CN* adlayer on TiSi(210) (Si termination, b < c < a), surface cell area 0.97 nm² by rev-vdW-DF2 (remark: not checked against measurements) → mean energy of formation per adspecies at a surface density of 9.2 nm⁻², relative to CH4(g), NH3(g) and H2(g) 2.70 eV
an adlayer of SiH on Si-terminated tetragonal MoSi2(112), 1.24 nm² cell by optB88-vdW//rev-vdW-DF2 (remark: not checked against measurements; the surface itself rearranges; at best metastable in rev-vdW-DF2) → ΔE_f per adsorbate at 12.1 nm^-2 vs. SiH4(g) and H2(g), mean -0.04 eV, ΔE_f per adsorbate at 12.9 nm^-2 vs. SiH4(g) and H2(g), mean -0.01 eV
NH2 on Mo(111), surface cell area 1.2 nm² by rev-vdW-DF2 → ΔE_f per adsorbate at 13.3 nm^-2 vs. NH3(g) and H2(g), mean -0.72 eV, ΔE_f per adsorbate at 17.5 nm^-2 vs. NH3(g) and H2(g), mean -0.40 eV
layer of W adatoms on the W(110) surface, surface cell area 1.14 nm² by RPBE//rev-vdW-DF2 (remark: not checked against measurements; at best metastable in rev-vdW-DF2; a forced packing, past saturation) → average formation energy per adsorbate at a coverage of 14.9 nm⁻², relative to bulk W 0.30 eV
atomic Si adlayer on Pt(111), surface cell area 1.29 nm² by optB88-vdW//rev-vdW-DF2 → ΔE_f per adsorbate at 0.8 nm^-2 vs. SiH4(g) and H2(g), mean -1.75 eV, ΔE_f per adsorbate at 2.3 nm^-2 vs. SiH4(g) and H2(g), mean -1.70 eV, ΔE_f per adsorbate at 4.7 nm^-2 vs. SiH4(g) and H2(g), mean -1.61 eV, ΔE_f per adsorbate at 5.4 nm^-2 vs. SiH4(g) and H2(g), mean -1.52 eV, ΔE_f per adsorbate at 9.3 nm^-2 vs. SiH4(g) and H2(g), mean -1.07 eV, ΔE_f per adsorbate at 15.5 nm^-2 vs. SiH4(g) and H2(g), mean -0.68 eV
SiH on Rh(211), surface cell area 1.07 nm² by RPBE//rev-vdW-DF2 → ΔE_f per adsorbate at 15.0 nm^-2 vs. SiH4(g) and H2(g), mean -0.95 eV
an adlayer of dmap on Ni-terminated δ-Ni2Si(100) (axes b < a < c), 1.05 nm² cell, dmap: 1-dimethylamino-2-propoxide by r2SCAN+rVV10//rev-vdW-DF2 (remark: not checked against measurements) → coverage-dependent average formation energy per adsorbate, θ = 1.0 nm⁻², relative to CH4, H2O, NH3 and H2 in the gas phase 2.81 eV, coverage-dependent average formation energy per adsorbate, θ = 1.9 nm⁻², relative to CH4, H2O, NH3 and H2 in the gas phase 3.11 eV, coverage-dependent average formation energy per adsorbate, θ = 2.9 nm⁻², relative to CH4, H2O, NH3 and H2 in the gas phase 3.43 eV, coverage-dependent average formation energy per adsorbate, θ = 3.8 nm⁻², relative to CH4, H2O, NH3 and H2 in the gas phase 4.02 eV
N(CH3)2-covered Al/Co-terminated CoAl(110), surface cell area 0.91 nm² by optB88-vdW//rev-vdW-DF2 (remark: not checked against measurements) → mean energy of formation per adspecies at a surface density of 1.1 nm⁻², relative to CH4(g), NH3(g) and H2(g) 1.16 eV, mean energy of formation per adspecies at a surface density of 2.2 nm⁻², relative to CH4(g), NH3(g) and H2(g) 1.12 eV, mean energy of formation per adspecies at a surface density of 3.3 nm⁻², relative to CH4(g), NH3(g) and H2(g) 1.17 eV, mean energy of formation per adspecies at a surface density of 4.4 nm⁻², relative to CH4(g), NH3(g) and H2(g) 1.16 eV
layer of adsorbed NH on aluminum-terminated NiAl (100), surface cell area 1.0 nm² by optB88-vdW//rev-vdW-DF2 (remark: not checked against measurements; the surface itself rearranges) → ΔE_f per adsorbate at 6.0 nm^-2 vs. NH3(g) and H2(g), mean -1.50 eV, ΔE_f per adsorbate at 8.0 nm^-2 vs. NH3(g) and H2(g), mean -1.39 eV, ΔE_f per adsorbate at 12.1 nm^-2 vs. NH3(g) and H2(g), mean -1.32 eV
adlayer of Cp on N/Ti-terminated TiN(100), surface cell area 1.07 nm² by rev-vdW-DF2 (remark: not checked against measurements; a forced packing, past saturation) → ΔE_f per adsorbate at 4.7 nm^-2 vs. CH4(g) and H2(g), mean 5.79 eV, ΔE_f per adsorbate at 5.6 nm^-2 vs. CH4(g) and H2(g), mean 6.25 eV
an adlayer of atomic P on Al/Ir-terminated IrAl(110), 1.02 nm² cell by rev-vdW-DF2 (remark: not checked against measurements) → ΔE_f per adsorbate at 1.0 nm^-2 vs. PH3(g) and H2(g), mean -1.35 eV, ΔE_f per adsorbate at 3.9 nm^-2 vs. PH3(g) and H2(g), mean -1.20 eV, ΔE_f per adsorbate at 5.9 nm^-2 vs. PH3(g) and H2(g), mean -1.13 eV, ΔE_f per adsorbate at 7.8 nm^-2 vs. PH3(g) and H2(g), mean -0.98 eV, ΔE_f per adsorbate at 9.8 nm^-2 vs. PH3(g) and H2(g), mean -0.89 eV, ΔE_f per adsorbate at 11.7 nm^-2 vs. PH3(g) and H2(g), mean -0.82 eV
layer of C adatoms on the Si-terminated (111) surface of C54-phase TiSi2, surface cell area 1.36 nm² by r2SCAN+rVV10//rev-vdW-DF2 (remark: not checked against measurements; the surface itself rearranges; at best metastable in rev-vdW-DF2; lies above a mixture of thinner and denser layers in rev-vdW-DF2) → ΔE_f per adsorbate at 11.0 nm^-2 vs. CH4(g) and H2(g), mean 2.24 eV
an adlayer of atomic I on Al-terminated Al3Ta(110), 1.4 nm² cell by RPBE//rev-vdW-DF2 (remark: not checked against measurements) → mean reaction energy per adsorbate for forming the adlayer from I2(g), at 0.7 nm⁻² -1.50 eV, mean reaction energy per adsorbate for forming the adlayer from I2(g), at 1.4 nm⁻² -1.46 eV, mean reaction energy per adsorbate for forming the adlayer from I2(g), at 2.9 nm⁻² -1.38 eV, mean reaction energy per adsorbate for forming the adlayer from I2(g), at 4.3 nm⁻² -1.32 eV, mean reaction energy per adsorbate for forming the adlayer from I2(g), at 5.0 nm⁻² -1.17 eV, mean reaction energy per adsorbate for forming the adlayer from I2(g), at 5.7 nm⁻² -1.05 eV
atomic F adlayer on Ru(0001), surface cell area 1.02 nm² by RPBE//rev-vdW-DF2 → mean reaction energy per adsorbate for forming the adlayer from F2(g), at 15.7 nm⁻² -2.25 eV, mean reaction energy per adsorbate for forming the adlayer from F2(g), at 19.6 nm⁻² -1.71 eV
CH3CH(CH2)CH3 adsorbed on Al-terminated γ-TiAl(110), surface cell area 1.37 nm² by RPBE//rev-vdW-DF2 (remark: not checked against measurements) → ΔE_f per adsorbate at 0.7 nm^-2 vs. CH4(g) and H2(g), mean 3.44 eV
adsorbed layer of chlorine atoms on the mixed Mo–N termination of beta-Mo2N(001), surface cell area 1.08 nm² by optB88-vdW//rev-vdW-DF2 (remark: not checked against measurements; a forced packing, past saturation) → mean reaction energy per adsorbate for forming the adlayer from Cl2(g), at 12.0 nm⁻² -1.85 eV
Cp/Si-terminated CoSi2(111), surface cell area 1.49 nm² by r2SCAN+rVV10//rev-vdW-DF2 (remark: not checked against measurements) → ΔE_f per adsorbate at 5.4 nm^-2 vs. CH4(g) and H2(g), mean 6.72 eV
an adlayer of dmap on Cu(111), 1.41 nm² cell, dmap: 1-dimethylamino-2-propoxide by r2SCAN+rVV10//rev-vdW-DF2 (remark: not checked against measurements; the surface itself rearranges; a forced packing, past saturation) → coverage-dependent average formation energy per adsorbate, θ = 5.7 nm⁻², relative to CH4, H2O, NH3 and H2 in the gas phase 5.80 eV
layer of adsorbed (CH3)3CN on silicon-terminated TaSi2 (10-12), surface cell area 1.53 nm² by r2SCAN+rVV10//rev-vdW-DF2 (remark: not checked against measurements) → mean energy of formation per adspecies at a surface density of 0.7 nm⁻², relative to CH4(g), NH3(g) and H2(g) 1.88 eV, mean energy of formation per adspecies at a surface density of 1.3 nm⁻², relative to CH4(g), NH3(g) and H2(g) 1.91 eV, mean energy of formation per adspecies at a surface density of 2.0 nm⁻², relative to CH4(g), NH3(g) and H2(g) 1.98 eV, mean energy of formation per adspecies at a surface density of 2.6 nm⁻², relative to CH4(g), NH3(g) and H2(g) 2.04 eV, mean energy of formation per adspecies at a surface density of 3.3 nm⁻², relative to CH4(g), NH3(g) and H2(g) 2.23 eV, mean energy of formation per adspecies at a surface density of 3.9 nm⁻², relative to CH4(g), NH3(g) and H2(g) 2.50 eV
ethylcyclopentadienyl on the Ir(111) surface, surface cell area 1.61 nm² by r2SCAN+rVV10//rev-vdW-DF2 (remark: not checked against measurements) → ΔE_f per adsorbate at 0.6 nm^-2 vs. CH4(g) and H2(g), mean 5.09 eV, ΔE_f per adsorbate at 1.2 nm^-2 vs. CH4(g) and H2(g), mean 5.21 eV, ΔE_f per adsorbate at 1.9 nm^-2 vs. CH4(g) and H2(g), mean 5.32 eV, ΔE_f per adsorbate at 2.5 nm^-2 vs. CH4(g) and H2(g), mean 5.42 eV, ΔE_f per adsorbate at 3.1 nm^-2 vs. CH4(g) and H2(g), mean 6.09 eV
CH3C overlayer on the Si-terminated (011) face of IrSi (b < a < c axis setting), surface cell area 1.57 nm² by rev-vdW-DF2 (remark: not checked against measurements; the surface itself rearranges; at best metastable in rev-vdW-DF2) → ΔE_f per adsorbate at 10.2 nm^-2 vs. CH4(g) and H2(g), mean 2.82 eV
adlayer of atomic Sc on Sc/Si-terminated ScSi(010) (axes c < a < b), surface cell area 1.16 nm² by r2SCAN+rVV10//rev-vdW-DF2 (remark: not checked against measurements; lies above a mixture of thinner and denser layers in rev-vdW-DF2; may include the slab's own magnetism; the program warned about an electronic state) → average formation energy per adsorbate at a coverage of 5.2 nm⁻², relative to bulk Sc 0.45 eV, average formation energy per adsorbate at a coverage of 7.7 nm⁻², relative to bulk Sc 0.29 eV
an adlayer of SiH on Si-terminated NiSi2(111), 1.15 nm² cell by optB88-vdW//rev-vdW-DF2 (remark: not checked against measurements; at best metastable in rev-vdW-DF2) → ΔE_f per adsorbate at 11.3 nm^-2 vs. SiH4(g) and H2(g), mean -0.09 eV
silicon adlayer on Ti5Si3(0001) with mixed Si/Ti termination, surface cell area 1.44 nm² by rev-vdW-DF2 (remark: not checked against measurements; the program warned about an electronic state) → ΔE_f per adsorbate at 0.7 nm^-2 vs. SiH4(g) and H2(g), mean -0.47 eV, ΔE_f per adsorbate at 2.1 nm^-2 vs. SiH4(g) and H2(g), mean -0.43 eV, ΔE_f per adsorbate at 4.2 nm^-2 vs. SiH4(g) and H2(g), mean -0.39 eV, ΔE_f per adsorbate at 6.3 nm^-2 vs. SiH4(g) and H2(g), mean -0.39 eV, ΔE_f per adsorbate at 16.7 nm^-2 vs. SiH4(g) and H2(g), mean -0.39 eV